Simulation summary

Al1 In1 P2 [No. 115], Ni atom occupying an Al lattice site by the study of a defect (r2SCAN, against HSE06's band edges) → ΔHf of the defect at EF = E_VBM + Eg/2 in its most favorable growth limit 1.53 eV
H1 O4 P1 Sn1(011) slab [No. 14] by r2SCAN+rVV10 → γ_surf 0.33 J m-2
GdNi2Al [P63/mmc] by r2SCAN → shear modulus 45 GPa, Young modulus 117 GPa
ScTi2N2 [R-3m], (01-15) surface by RPBE → RPBE molecular adsorption energy of N2 -2.23 eV
Co2VSi [Fm-3m] by r2SCAN → vF (rms) 2.78 10⁵ m/s, plasma energy along the a direction 3.48 eV, ωp (E ∥ b) 3.48 eV, plasma frequency along the c axis 3.48 eV
Zr3WN6 [Cmc21], (110) surface by r2SCAN → ionization energy 5.43 eV
Al2 Ge1 N4 Zn1 [No. 121], Nb atom occupying a Ge lattice site by the study of a defect in HSE06 (with r2SCAN's lattice and size correction) → depth of the defect donor level from the conduction band edge (HSE06 hybrid functional) 0.82 eV, HSE06 ionization energy of the deepest defect level, measured from the nearer band edge 0.82 eV
In1 K3 P2 [No. 72] by r2SCAN → E_f -0.54 eV atom⁻¹
Cu3 Ga1 Li2 [No. 166] by PBEsol → magnetic moment 0.00 μB/atom
PdCu2 [P-3m1] by r2SCAN → E_f -0.05 eV atom⁻¹
As1 Se3 Tl3 [No. 160] by HSE06 → theoretical band gap 1.27 eV; vs expt.: band gap 1.3 eV
beta-Nb2N [No. 162] by PBEsol → atomic volume 13.2 A^3/atom